Relaxed structures from a DFT study of Ru substituting for Al at the Σ5 (210)[001] symmetric tilt grain boundary in CsCl-type NiAl

They can include metastable forms and reference structures, such as a clean host or a free molecule. Learned potentials proposed many of the starting structures, and made any amorphous part.

A bicrystal and its third vector (Al87Ni88Ru), relaxed in r2SCAN:
176
Lattice="5.7275 6.4036 0.0041 -5.7275 6.4036 0.0042 -0.0001 0.0187 28.8267" pbc="T T T"
Al -2.15 4.391 0.733
Al 0.714 4.39 0.742
Al 3.578 4.388 0.742
Al 0.714 10.794 0.742
Ni -3.579 6.169 1.6
Ni -0.72 6.169 1.6
Ni 2.144 6.17 1.604
Ni 5.012 6.169 1.6
Al 0.717 1.713 1.885
Al -2.15 8.117 1.889
Al 0.712 8.117 1.885
Al 3.578 8.116 1.881
Ni -0.72 3.605 2.624
Ni 2.143 3.606 2.636
Ni -0.715 10.01 2.636
Ni 2.148 10.009 2.628
Al -2.15 5.533 3.383
Al 0.71 5.533 3.386
Al 3.578 5.532 3.379
Al 0.719 11.937 3.386
Ni -0.719 1.109 3.913
Ni -3.582 7.513 3.928
Ni -0.717 7.513 3.924
Ni 2.147 7.512 3.917
Al -2.149 2.988 4.57
Al 0.712 2.988 4.575
Al -2.149 9.391 4.576
Al 0.717 9.391 4.575
Ni -3.577 4.887 5.264
Ni -0.722 4.887 5.264
Ni 2.142 4.886 5.258
Ni -0.714 11.29 5.258
Al -5.011 6.83 5.875
Al -2.149 6.829 5.876
Al 0.712 6.83 5.871
Al 3.578 6.829 5.867
Ni -0.719 2.331 6.476
Ni -3.583 8.739 6.487
Ni -0.716 8.739 6.483
Ni 2.148 8.734 6.48
Al -2.149 4.269 7.177
Al 0.711 4.271 7.171
Al 3.578 4.274 7.156
Al 0.718 10.675 7.171
Ni -3.583 6.209 7.821
Ni -0.716 6.209 7.821
Ni 2.145 6.211 7.807
Ni 5.011 6.211 7.803
Al 0.715 1.729 8.427
Al -2.149 8.13 8.424
Al 0.714 8.133 8.427
Al 3.578 8.139 8.426
Ni -0.707 3.664 9.095
Ni 2.153 3.669 9.068
Ni -0.724 10.073 9.068
Ni 2.136 10.068 9.1
Al -2.149 5.552 9.747
Al 3.578 5.575 9.729
Al 0.737 5.563 9.757
Al 0.692 11.967 9.757
Ni -0.716 1.099 10.349
Ni -3.574 7.474 10.357
Ni -0.724 7.474 10.353
Ni 2.146 7.503 10.353
Al -2.149 3.02 10.978
Al 0.743 3.014 10.964
Al -2.149 9.427 10.953
Al 0.686 9.418 10.964
Ni -3.622 4.875 11.692
Ni -0.676 4.875 11.692
Ni 2.214 4.902 11.725
Ni -0.785 11.306 11.725
Al -2.149 6.798 12.279
Al -5.007 6.851 12.28
Al 0.709 6.851 12.276
Al 3.579 6.88 12.265
Ni -0.759 8.737 12.75
Ni -0.686 2.387 12.809
Ni -3.539 8.738 12.754
Ni 2.115 8.79 12.813
Al -2.149 4.186 13.66
Al 0.84 4.211 13.676
Al 0.59 10.615 13.676
Ni 2.161 6.247 14.047
Ni 4.996 6.247 14.043
Ni -3.592 6.083 14.061
Ni -0.706 6.083 14.061
Ru 3.579 4.065 14.181
Al -3.552 8.467 15.126
Al -0.746 8.467 15.121
Al -0.705 2.076 15.17
Al 2.135 8.48 15.174
Ni -2.149 6.649 16.004
Ni -4.983 6.696 16.011
Ni 0.685 6.696 16.007
Ni 3.578 6.69 16.012
Al -3.586 4.713 16.292
Al -0.712 4.713 16.292
Al 2.144 4.737 16.25
Al -0.714 11.141 16.25
Ni -2.149 9.26 16.996
Ni -2.149 2.825 17.055
Ni 0.726 2.827 17.061
Ni 0.703 9.23 17.061
Al -0.712 0.906 17.789
Al -3.566 7.314 17.798
Al -0.732 7.314 17.793
Al 2.141 7.31 17.793
Ni -2.149 5.325 18.327
Ni 0.73 5.324 18.304
Ni 3.578 5.335 18.316
Ni 0.7 11.728 18.304
Al 2.161 3.446 18.976
Al -0.711 3.45 18.984
Al -0.732 9.85 18.976
Al 2.14 9.854 18.989
Ni 0.724 1.547 19.668
Ni -2.149 7.939 19.695
Ni 0.705 7.95 19.668
Ni 3.578 7.957 19.663
Al -3.585 6.004 20.269
Al -0.714 6.004 20.269
Al 2.148 6.01 20.273
Al 5.008 6.01 20.269
Ni -2.149 4.106 20.886
Ni 0.725 4.105 20.885
Ni 3.578 4.095 20.891
Ni 0.704 10.509 20.886
Al -0.716 2.168 21.569
Al -3.582 8.567 21.584
Al -0.717 8.567 21.58
Al 2.144 8.571 21.573
Ni -5.015 6.629 22.215
Ni -2.149 6.617 22.231
Ni 0.716 6.629 22.211
Ni 3.578 6.63 22.207
Al -3.588 4.703 22.828
Al -0.711 4.703 22.828
Al 2.149 4.709 22.838
Al -0.721 11.112 22.838
Ni -2.15 2.772 23.482
Ni 0.716 2.767 23.497
Ni -2.15 9.17 23.495
Ni 0.713 9.171 23.497
Al -0.721 0.866 24.135
Al -3.585 7.269 24.147
Al -0.715 7.269 24.142
Al 2.149 7.27 24.139
Ni -2.15 5.356 24.763
Ni 0.716 5.356 24.773
Ni 3.578 5.358 24.78
Ni 0.713 11.759 24.773
Al -0.718 3.423 25.364
Al 2.146 3.426 25.373
Al -0.718 9.83 25.373
Al 2.146 9.827 25.368
Ni 0.715 1.536 26.086
Ni -2.15 7.942 26.082
Ni 0.714 7.94 26.086
Ni 3.578 7.938 26.085
Al -3.58 5.996 26.701
Al -0.719 5.996 26.701
Al 2.144 5.997 26.709
Al 5.012 5.996 26.705
Ni -2.15 4.069 27.199
Ni 0.71 4.071 27.209
Ni 3.578 4.073 27.209
Ni 0.718 10.474 27.209
Al -0.718 2.252 28.073
Al -3.582 8.661 28.082
Al -0.717 8.661 28.078
Al 2.147 8.655 28.077
Ni -5.009 6.749 28.483
Ni 0.71 6.749 28.479
Ni 3.578 6.745 28.481
Ni -2.15 6.753 28.477
